Simulation summary

Q: What does LDA give for Y2GeS (R-3m, rhombohedral)?
A: The lowest optical phonon at the zone centre (negative if imaginary) is 141.3 cm⁻¹.